With HSE06 with spin-orbit coupling, we obtain for SrZn2N2 (space group P-3m1) a minimum direct gap minus fundamental gap from HSE06 with spin-orbit coupling of 0.00 eV and a HSE06 energy gap without minus with spin-orbit interaction of 0.00 eV. With HSE06 with spin-orbit coupling, we obtain for SrBiO$_2$I (space group Cmcm, no. 63) a minimum direct gap minus fundamental gap from HSE06 with spin-orbit coupling of 0.18 eV and a HSE06 energy gap without minus with spin-orbit interaction of 0.18 eV.